Simulation summary

PBEsol on r2SCAN geometries run on Si on Cu's site in amorphous Cu50Zr50, mean over sites (remark: not checked against measurements; a learned potential made the glass; only 1 site gave a value; sites were chosen for an easy hop of the host's atom) finished: vacancy binding energy, Eb, with a neighbouring Cu vacancy (positive if attractive) = -0.08 eV, energy barrier for hopping into an adjacent Cu vacancy = 0.05 eV